| formula | system | method | remark | thermodynamically stable charge state over the entire 1L-MoS₂ band gap [e] |
|---|---|---|---|---|
| interstitially incorporated H close to where an amorphous Al₂O₃ film meets a single layer of MoS₂ | 0.1 Å into the monolayer MoS2 from interface 2, bonded to 1 O at charge +1, bonded to 1 Al at charge -1 | HSE06+D3(BJ) | one site in one model; shallow levels aren't counted; includes a wider rearrangement of the stack; its depth differs with its charge | 1 |